r2SCAN+rVV10 run on Cu1 La1 S2 in P3m1, (11-20) slab, film thickness 6.1 Å finished: surface energy γ = 0.71 J/m²
SevenNet-0 (machine-learned potential) run on Bi1 Mg1 Rb1 in P4/nmm, (100) slab, film thickness 7.4 Å finished: surface energy γ = 0.30 J/m²
PET-OMAD-S (machine-learned potential) run on ordered Mg0.5Cd0.5S in Pna2_1, (010) slab, film thickness 12.2 Å finished: surface energy γ = 0.48 J/m²
MACE-MPA-0 (machine-learned potential) run on N3 Y4 in R-3m, (11-20) slab, film thickness 3.5 Å finished: surface energy γ = 0.87 J/m²
SevenNet-l3i5 (machine-learned potential) run on Rh7 V3 in C2/m, (100) slab, film thickness 13.3 Å finished: surface energy γ = 1.78 J/m²
vdW-DF3-opt2 run on Al4 Co1 Ti1 in Amm2, (010) slab, film thickness 9.8 Å (remark: doubtful: it includes the strain energy of another functional's geometry) finished: surface energy γ = 1.75 J/m²
r2SCAN+SOC run on AcAt3 in P63/m, (0001) surface, 9.8 Å film (remark: doubtful: it includes the strain energy of another functional's geometry) finished: surface energy γ = 0.23 J/m²
PBEsol run on Ca1 Cl6 Cs1 Sb1 in P312, (11-20) slab, film thickness 14.0 Å finished: surface energy γ = 0.19 J/m²
LDA run on Ga2 Pt2 Sc1 Zn2 in R-3m, (0001) slab, film thickness 13.8 Å (remark: doubtful: it includes the strain energy of another functional's geometry) finished: surface energy γ = 1.54 J/m²
SevenNet-0 (machine-learned potential) run on Ca2 Cd1 Sb2 in Pnma, (010) slab, film thickness 6.9 Å finished: surface energy γ = 0.60 J/m²
r2SCAN+rVV10 run on Ca3N2 in C2/m, (100) surface, 12.1 Å film finished: surface energy γ = 1.06 J/m²
r2SCAN+SOC run on Nb5Ir4Pd in P4/mmm, (101) surface, 8.4 Å film (remark: doubtful: it includes the strain energy of another functional's geometry) finished: surface energy γ = 2.75 J/m²